DFT results

Compound & Space group & System & Method & Mean linear thermal expansion from 300 K to 1200 K in dynamics under a universal potential [10⁻⁶/K] \\
\hline
Cs2Zn3S4 & Ibam & temperature: 1200 & PET-MAD & 26.6 \\